DFT results

| crystal | symmetry | case | functional | remark | E_f [eV atom⁻¹] |
|---|---|---|---|---|---|
| cubic ScAuGe | F-43m | - | PET-OMat-S (machine-learned potential) | - | -0.71 |
| rhombohedral PdCuSi2Ge2 | R3m | - | r2SCAN+rVV10 | - | 0.05 |
| monoclinic Bi2InSbTe6 | Cm | - | PET-OMat-S+D3(BJ) (machine-learned potential) | - | -0.20 |
| tetragonal MnNiAl2 | P4/mmm | - | SevenNet-l3i5 (machine-learned potential) | - | -0.50 |
| monoclinic ZrSnS2Se2 | P2/m | nanosheet, number of layers: 1 | PBE+rVV10L | doubtful: it includes the strain energy of another functional's geometry | -0.83 |
| InGaPAs | Pmc21 | - | r²SCAN | - | -0.41 |
| tetragonal HfGeZr2O8 | P-42m | - | PBE | - | -3.00 |
| orthorhombic B3P2N | Cmcm | nanosheet, number of layers: 1 | rev-vdW-DF2 | - | -0.23 |
| monoclinic ordered Zr0.5Ti0.5Si | P2_1/m | - | revPBE | doubtful: it includes the strain energy of another functional's geometry | -0.78 |
| Mo3Co2Si3 | Cmcm | - | PBE | - | -0.38 |
| tetragonal Y3InP2N2 | P4/mmm | - | SCAN | doubtful: it includes the strain energy of another functional's geometry | -1.09 |
| tetragonal ordered Al0.5In0.25Ga0.25Sb | P-42m | - | r²SCAN | - | -0.23 |
| monoclinic RuCo5Ni | Cm | - | SevenNet-l3i5 (machine-learned potential) | - | 0.04 |
| triclinic Al3InGa2As6 | P1 | - | r²SCAN | doubtful: it includes the strain energy of another functional's geometry | -0.51 |
| rhombohedral TiSn2S3Se3 | R3 | nanosheet, number of layers: 1 | r2SCAN+rVV10 | doubtful: it includes the strain energy of another functional's geometry | -0.68 |
| orthorhombic TiVSi4 | Amm2 | - | PET-OMat-S (machine-learned potential) | - | -0.43 |
| Ta4Nb2AsPC4 | Cm | - | WC | - | -0.23 |
| monoclinic HfSi2N4 | Pm | - | PET-OMat-S (machine-learned potential) | - | -1.14 |
| SrGeMoO6 | P312 | - | PBE | - | -2.13 |
| 1T-Nb2CS2 | P-3m1 | - | PET-OMat-S (machine-learned potential) | doubtful: it includes the strain energy of another functional's geometry | -0.85 |
| triclinic Sr5Sb2PO12 | P-1 | - | SevenNet-0 (machine-learned potential) | - | -2.22 |
| rhombohedral Y3GaO6 | R3 | - | PBEsol | - | -3.17 |
| rhombohedral BiSbSeTe2 | R3m | - | r2SCAN+rVV10 | doubtful: it includes the strain energy of another functional's geometry | -0.23 |
| Au4N3Br3 | C2 | - | PBE+D3(BJ) | doubtful: it includes the strain energy of another functional's geometry | 0.83 |